Simulation summary

r2SCAN run on PbNi2InO6 in #146 finished: crystallographic density Dx = 8.02 g cm⁻³, energy above the lowest-energy combination of other phases = 44 meV atom⁻¹, atomization energy per atom = 4.39 eV per atom, density of states at the Fermi level = 0.17 per eV per atom
HSE06 run on SrCaO2 in #62 finished: calculated energy band gap = 4.58 eV
r2SCAN run on V2Mo2C3 in C2/m finished: modulus of rigidity = 166 GPa, Young's modulus E = 409 GPa
r2SCAN run on (100) Tm13In2 surface in #12 finished: workfunction = 3.30 eV
r2SCAN+rVV10 run on gamma-Sr2GeSe4 finished: total magnetic moment per atom = 0.00 μB/atom
r2SCAN run on MgZrAl2 in P4/mmm finished: total magnetic moment per atom = 0.00 μB/atom
HSE06 run on RbBi5Nb4O18 in #8 finished: calculated energy band gap = 3.96 eV
r2SCAN+rVV10 run on ReAl31Sb8As24 in #160 finished: K0 = 72 GPa
r2SCAN run on (11-2) Cu13Si2 surface in #2 finished: surface energy per unit area = 1.43 J/m2
r2SCAN+U run on BaMo(AsO4)2 in #12 finished: crystallographic density Dx = 4.67 g cm⁻³, energy above the lowest-energy combination of other phases = 0 meV atom⁻¹
r2SCAN run on (120) Hg8Cd7PtO16 surface in #12 finished: workfunction = 4.60 eV
PBEsol run on (131) molybdenum borocarbide surface in #63 finished: surface energy per unit area = 2.66 J/m2
r2SCAN+rVV10 run on Ga3AlN4 in #6 finished: crystallographic density Dx = 5.48 g cm⁻³, energy above the lowest-energy combination of other phases = 4 meV atom⁻¹, atomization energy per atom = 4.95 eV per atom
the study of a defect (r2SCAN, against HSE06's band edges) run on Aurivillius-phase strontium bismuth tantalate in #36, Ge_Bi finished: defect formation energy for a midgap Fermi level, minimized over the allowed atomic chemical potentials = 1.43 eV
r2SCAN+rVV10 run on Ga2Te2S in #44 finished: modulus of rigidity = 20 GPa, Young's modulus E = 50 GPa
r2SCAN+rVV10 run on MgAl5 in P6/mmm finished: formation energy per atom = 0.14 eV per atom